Simulation summary

Q: What does BEEF-vdW give for the point defect Zn_i (q = 0) in orthorhombic Co2LaZn5 in #71 (32-atom cell, from the pure elements) (remark: doubtful: it includes the strain energy of another functional's geometry)?
A: The defect formation energy is 1.63 eV.

Q: What does HSE06 give for trigonal AlAs6In5 in #157?
A: The calculated band gap E_g is 0.76 eV.

Q: What does MEAM (force field) give for Co3Ni5 in Cmmm?
A: The Hill shear modulus is 93.95 GPa, the Young's modulus (Voigt–Reuss–Hill average) is 243.9 GPa, the ν (Hill average) is 0.298, the longitudinal sound speed in the polycrystalline material is 6.065 km/s, the v_t (polycrystal) is 3.254 km/s and the θ_D from elastic constants is 486.4 K.

Task: estimate the r2SCAN result for Ta6CoSn2 in P31m.
Answer: electronic DOS in a window of about ±0.4 eV centered on the Fermi energy 0.570 states/eV per atom

Q: What does r2SCAN+SOC give for the point defect Pd_Au in orthorhombic AuY2 in #62 (1 in 8)?
A: The electronic DOS in a window of about ±0.4 eV centered on the Fermi energy is 0.798 states/eV per atom.

Task: estimate the sX-LDA result for Ru substituting for Ge in orthorhombic GeS in Pnma (1 in 16).
Answer: calculated largest energy gap near the Fermi level 1.464 eV and calculated occupied-unoccupied gap 1.464 eV
As measured, undoped GeS (Pnma) has a band gap of 1.65 eV.

Q: What does PBEsol give for the (110) surface of CaMg2Y3 in P4/mmm (7.9 Å film)?
A: The surface energy is 0.90 J/m2.

Task: estimate the r2SCAN result for Sr2LaLuF10 in C2.
Answer: mean bond length at the Lu site for 8-fold coordination 2.249 Å and mean bond length at the La site for 8-fold coordination 2.389 Å

Task: estimate the r2SCAN+D3(BJ) result for a sheet of PtSSe in C2/m (1 layer).
Answer: energy of cleavage 0.41 J/m2

Task: estimate the r2SCAN+D3(BJ)-ATM+SOC result for tetragonal BiCa in #123.
Answer: electronic DOS in a window of about ±0.4 eV centered on the Fermi energy 0.375 states/eV per atom

Q: What does SevenNet-0 (machine-learned potential) give for the point defect Ni_Co in hexagonal Co3Ta in #194 (1 in 18)?
A: The substitution energy E_sub is -0.22 eV.

Q: What does HSE06 give for monoclinic Br4I2Rb2Ti in #12?
A: The cell volume per atom is 37.3 Å³ per atom.